{"compound": "near-surface diffusion of O deeper into Al/Ru-terminated RuAl(110)", "system": "weakest-bound atom of a 10.5 atoms/nm² O adlayer (8 per supercell), from its preferred adsorption site to its preferred subsurface site in the top 2.15 Å, others still adsorbed", "method": "RPBE on rescaled rev-vdW-DF2 geometries", "remark": "not checked against measurements; the saddle leads to a state with another adatom moved", "ZPE-uncorrected overall barrier [eV]": 1.37}
{"compound": "HfZrO₄", "space_group": "Pc", "system": "F_{O}–Al_{Zr} pair, polar orthorhombic phase, Hf and Zr in alternate (001) planes, charge -1, spin 1/2, on the O site with 1 Hf and 2 Zr at a mean 2.11 Å, about C1 symmetry, nucleus: Zr with 7 O at 2.06 to 2.29 Å, 3.49 Å from the atom with the most spin", "method": "HSE06", "remark": "hardly checked against measurements for such a metal; the orbital term is left out, and may be large; the isotropic part lacks core polarization", "b(⁹¹Zr) (axial hf coupling, A∥ = a + 2b) [MHz]": -1.75}
{"compound": "tetragonal (P42/nmc) ZrO2 with Sr on 3.12% of the cation sites, compensating vacancies on 1.56% of the O sites and uncompensated vacancies on 1.56% of the O sites", "system": "stress-free, one quasi-random Zr31SrO62 cell", "method": "r²SCAN+rVV10", "Bader charge of Sr (average) [e]": 1.59, "Bader charge of Zr (average) [e]": 2.65, "Bader charge of O (average) [e]": -1.35}
{"compound": "amorphous HfO₂ with 6.7 OH groups/nm²", "system": "C atom (in C4H10AlO; bonded to 3 H and C; one of 2 alike) of the adsorbed product of the step O-H* + AlMe2(OiPr) → O-AlMe(OiPr)* + CH4, adsorption density 0.84 nm⁻²", "method": "PBEsol ΔSCF on r²SCAN+rVV10 geometries", "remark": "its lab check passed, but had no case like this; one small patch, and a learned potential made the glass; the product may have lower forms", "C 1s binding energy (referenced to the vacuum level of the adsorbate-free surface, calibrated to one measured line) [eV]": 289.64}
{"compound": "Ga-Zn-O in the amorphous phase (Ga:Zn at. ratio 5:1)", "system": "O atom (bonded to 3 Ga; 2.96 Å from the defect) at an O vacancy with one H 2.9 Å away (charge -1; as H on metal; the missing O was bonded to 3 Ga; the metals nearest to the vacant site are Ga at 1.6 Å, Ga at 1.6 Å, Ga at 2.1 Å, Ga at 3.4 Å and Ga at 3.4 Å)", "method": "r²SCAN", "remark": "not checked against measurements; a learned potential made the glass; metals trap two of the electrons; without the cell's charged background, about 0.2 eV higher per unit of positive charge; with the core hole its sign may differ", "initial-state oxygen 1s core-electron binding energy minus its mean value in the film without defects [eV]": 0.11, "initial-state O 1s core-level binding energy shift relative to the same atom in the defect-free structure [eV]": 0.04}
{"compound": "reaction SiCl* → Cl* + Si* on Si-terminated NiSi2(111) precovered with 15.6 Si per nm²", "system": "slab cell with a surface area of 1.15 nm²", "method": "r²SCAN+rVV10//rev-vdW-DF2", "remark": "the same calculation in rev-vdW-DF2 missed its lab check on clean surfaces' barriers; the barrier may be too high, as the path starts above the reactants' lowest state", "transition-state energy relative to that on the clean surface, both referenced to the gas phase [eV]": 1.03}
{"compound": "bare InP(110)", "system": "etch step *PH + HCl(g) → Cl (on 1 In) + *PH-H (HCl splitting its H-Cl bond; once the site has reacted with 1 HCl), 1.47 nm² cell", "method": "transition-state theory on HSE06-D3(BJ)//r²SCAN+rVV10", "remark": "not checked against measurements; a barrierless path may exist", "log10 of the reaction rate per free site in s⁻¹ from the gas phase at 1 Torr and 250 °C": 2.8, "log10 of the reaction rate per free site in s⁻¹ from the gas phase at 1 Torr and 600 °C": 3.0, "log10 k (k in s⁻¹, reaction from the adsorbed state, 25 °C)": -1.8, "log10 k (k in s⁻¹, reaction from the adsorbed state, 250 °C)": 4.6, "log10 k (k in s⁻¹, reaction from the adsorbed state, 600 °C)": 8.1}
{"compound": "monoclinic ZrO2", "space_group": "P21/c", "system": "Ta on Zr's site next to Y on Zr's site, charge -1, spin 1/2, about C1 symmetry, nucleus: Zr with 7 O at 2.07 to 2.26 Å, 3.46 Å from the atom with the most spin", "method": "PBEsol on HSE06 geometries", "remark": "hardly checked against measurements for such a metal; the isotropic part lacks core polarization", "b(⁹¹Zr) (axial hf coupling, A∥ = a + 2b) [MHz]": -1.11}
{"compound": "beta-Ga₂O₃", "system": "Vac_{Ga}–F_{O} pair, Ga site: 4-fold O coordination, mean distance 1.84 Å, O site: 3-fold Ga coordination, mean distance 1.91 Å, net moment 1 μB (q = -1) and 0 μB (q = -2), metastable geometry for q = -1", "method": "HSE06", "mass-weighted structural difference ΔQ = (Σ mi ΔR_i²)^½ between charge states -1 and -2 [amu^½ Å]": 2.46, "max. atomic displacement, -1/-2 [Å]": 0.14}
{"compound": "P42/nmc tetragonal HfO₂, Lu on 6.25% of cation sites, compensating O vacancies on 1.56% of O sites", "system": "lattice-matched to the polar phase's (111) plane under +2% biaxial strain, own minimum-energy orientation, cation disorder from a single Hf₃₀Lu₂O₆₃ SQS", "method": "r²SCAN", "remark": "not checked against measurements; the tetragonal cell is distorted, and is tetragonal only on average", "shortest edge length of the pseudo-cubic unit cell [Å]": 5.099, "median of the three pseudocubic lattice parameters [Å]": 5.109, "max(apc, bpc, cpc) [Å]": 5.217}
{"compound": "ferroelectric LiNbO₃", "space_group": "R3c", "system": "Mn_{Nb}", "method": "r²SCAN", "Mn–O nearest-neighbour bond length for charge -3 [Å]": 2.02, "displacement of Mn from the lattice site in charge state -3 [Å]": 0.05}
{"compound": "Ga-Zn-O in the amorphous phase (Ga:Zn at. ratio 1:5)", "system": "O atom (bonded to 1 Ga and 3 Zn; 3.96 Å from the defect) at an O vacancy (charge 0; the missing O was bonded to 1 Ga and 3 Zn; nearest metals Ga at 1.6 Å, Zn at 1.7 Å, Zn at 2.6 Å, Zn at 2.8 Å and Ga at 3.2 Å)", "method": "r²SCAN", "remark": "such values missed their lab check; a learned potential made the glass", "NQCC C_Q for ¹⁷O [MHz]": -2.56, "asymmetry ηQ of the quadrupole coupling tensor": 0.10}
{"compound": "gaseous YCl3(SMe2)", "system": "name: trichloro(dimethyl sulfide)yttrium", "method": "G0W0@ωB97X-D3(BJ)//ωB97X-D3(BJ)", "remark": "not checked against measurements", "binding energy of occupied level 13, counted from the highest, with levels of like energy grouped [eV]": 23.7, "binding energy of occupied level 14, counted from the highest, with levels of like energy grouped [eV]": 24.1, "binding energy of occupied level 15, counted from the highest, with levels of like energy grouped [eV]": 26.4, "binding energy of occupied level 16, counted from the highest, with levels of like energy grouped [eV]": 33.1}
{"compound": "α-cristobalite SiO₂(101) with a single-silanol density of 4.9 nm⁻²", "system": "loss peak (mostly the O-H stretch of OH bonded to Si) in the infrared difference spectrum (after less before, reacting groups only, field normal to the surface, 20 cm-1 line width) of the step O-Hf(C5H5)(OH)2* + H2O → O-Hf(OH)3* + CpH (earlier: HfCp(NMe2)3 binds at O-H and loses NMe2 as HNMe2, then H2O replaces the grafted group's NMe2 with OH, releasing HNMe2 (twice)), 1.6 nm² per periodic cell", "method": "r²SCAN+rVV10", "remark": "not checked against measurements; the product may have lower forms", "magnitude of the negative IR difference peak per cell, as the intensity of one line of equal height [km/mol]": 4.9}
{"compound": "Ir(MeCp)(cod) adsorbed on Ir(211) precovered with 7.7 NH per nm²", "system": "1.82 nm² cell, cod: 1,5-cyclooctadiene", "method": "rev-vdW-DF2", "remark": "this method missed its lab check on clean surfaces; an adsorbate's ring lies on the surface, and has nearly left its metal; it binds differently on the clean surface", "ΔΔE_ads vs. clean surface (positive = weaker binding) [eV]": 3.36}
{"compound": "amorphous indium gallium zinc oxide with an atomic ratio of In:Ga:Zn = 1:3:6", "system": "O atom (bonded to 1 Ga and 3 Zn; to 1 Ga and 2 Zn without the defect; 3.35 Å from the defect) at interstitial H (charge +1; as a hydroxyl; nearest metals Zn at 2.3 Å, Zn at 2.4 Å, Zn at 2.5 Å, Zn at 2.6 Å and In at 2.8 Å)", "method": "HSE06 on r²SCAN geometries", "remark": "such values missed their lab check; a learned potential made the glass; includes a lasting rearrangement of the glass", "NQCC C_Q for ¹⁷O [MHz]": 2.62}